We ran r²SCAN on P at the Σ5 (310)[001] symmetric tilt grain boundary in bcc W (interstitial segregant, 1.26 atoms/nm² of boundary) and found that its min. P-W interatomic distance, d_min is 2.37 Å, its phosphorus solute charge by Bader partitioning is -1.39 e and its change in grain boundary normal expansion with respect to the clean boundary is 0.10 Å.